DFT results

Ta3Co2SiB2 (space group Cmcm) was studied in DFT (PBE), where its net spin moment equals 0.00 Bohr magnetons per atom. Within r2SCAN meta-GGA, LiSnY (space group Pnma) is found to have a mass density of 5.12 g/cm^3, a cohesive energy of 3.76 eV per atom and a DOS(EF) of 0.17 per eV per atom. Within r2SCAN meta-GGA, TbAuAs2 (space group Cmce) is found to have an atomic volume of 20.5 Å³ per atom. Within DFT (PBE), C15 CaIr2 (space group Fd-3m) is found to have an enthalpy of formation of -0.45 eV per atom.